DFT results

Crystal; Space group; Case; Method; Theoretical band gap [eV]
ZnMgTe2; Pmn2_1, no. 31; -; DD-RSH-CAM; 3.0
Ru7Mo(11-20) surface; P-6m2, no. 187; 6.8 Å film; DFT-PBEsol; 0.0